Calculated properties

| crystal | space group | case | functional | remark | result |
|---|---|---|---|---|---|
| ScTlTe2 | R-3m | As replacing Te, 1 in every 14 substituted | DFT-PBEsol | - | substitutional energy 0.8 eV |
| Pb2SeTe | Pmmn | neutral F interstitial, 32-atom simulation cell, with respect to the elemental phases | DFT-r2SCAN | - | E_f -2.2 eV |
| V3Ru(110) slab | Fm-3m | film 8.4 angstroms in thickness | mBEEF | doubtful: it includes the strain energy of another functional's geometry | E_surf 2.9 J/m² |
| MgCd4Se2Te3 | R3m | (11-20) surface, 8.9 Å film | HSE03 | - | computed band gap 2.1 eV |
| Tl2PtCl6 | Fm-3m | (111) surface, 11.2 Å film | DFT-PBEsol | - | E_surf 0.1 J/m² |
| NaLiPb2S3 | Cm | - | DFT (LDA) | doubtful: the cell and its end members may not have kept one structure | mixing energy relative to Na2Pb2S3 and Li2Pb2S3 in the C2/m structure 20.52 meV per atom |
| Mg2GaAl3O8 | R3m | neutral O vacancy defect (next to 3 Al and 1 Mg), 56-atom simulation cell, with respect to the elemental phases | N12 | doubtful: it includes the strain energy of another functional's geometry | E_f 6.7 eV |
| WMoSSe3 | P21/m | sheet, 4 layers | rVV10 | - | computed band gap 0.9 eV |
| Al2GaPN2 | C2 | - | LAK | - | computed band gap 0.0 eV |
| TaMn4Zn | F-43m | neutral Zn antisite on the Ta site, 24-atom host supercell | DFT-PBEsol | doubtful | density of states N(E) averaged over approximately E_F ± 0.4 eV 1.272 states/eV per atom; net μ_spin per cell 4.096 Bohr magnetons; maximum site-projected spin moment 0.512 Bohr magnetons |
| Y8C3N | R-3m | Hf replacing Y (next to 2 C and 1 N), x_Hf = 3.12% | DFT-PBEsol | - | density of states N(E) averaged over approximately E_F ± 0.4 eV 0.817 states/eV per atom |
| FeIr3Ga2 | P4/mmm | (101) surface, 8.5 Å film | DFT-PBEsol | - | mean nearest-neighbor separation 2.520 Å; geometric slab thickness excluding atomic radii 7.425 Å; closest atom–atom distance 2.463 Å |
| Ni8Sn2Sb(001) slab | Immm | film 16.4 angstroms in thickness | N12 | - | electron work function 4.2 eV |
| CsRbTlSb | Imm2 | - | HSEsol | - | computed band gap 0.3 eV |
| Sc2CrF8 | C2/m | - | DFT-r2SCAN | - | mean atomic volume 13 A^3/atom |
| Ba3InSe4Cl | I4/mcm | neutral In vacancy, 36-atom cell, from the pure elements | DFT-PBEsol | - | E_f 3.4 eV |
| W2SeTe3 | Pmc21 | free-standing 2D crystal, 2L | HSE12s | doubtful | E_vac − E_VBM 4.6 eV |
| gamma-Y2Si2O7 | - | Ga replacing Si, 1 in every 8 substituted | DFT-PBEsol | - | substitutional energy 5.9 eV |
| Ni2Sn3 | P63/mmc | - | PET-OMat-S (machine-learned potential) | without LO-TO splitting | highest phonon wavenumber at q = 0 (without LO–TO splitting) 216 cm⁻¹ |
| Au3Sn2Sb | C2/c | - | r²SCAN+D3(BJ)-ATM | - | density of states N(E) averaged over approximately E_F ± 0.4 eV 0.371 states/eV per atom |
| MgY2S3 | I4/mmm | (001) surface, 8.2 Å film | vdW-DF3-opt2 | doubtful: it includes the strain energy of another functional's geometry | E_surf 1.1 J/m² |
| Ca5ZnIn4 | - | (110)-oriented slab, ~8 Å thick, outermost In replaced by Cd | DFT-HSE06 | - | electron work function 3.2 eV |
| MgCd2HgTe4 | - | (11-20)-oriented slab, thickness: approx. 9 Å | DFT (LDA) | - | computed band gap 1.2 eV |
| FeCoNi3(100) slab | I4mm | film 6.1 angstroms in thickness | DFT-PBEsol | - | E_surf 2.8 J/m² |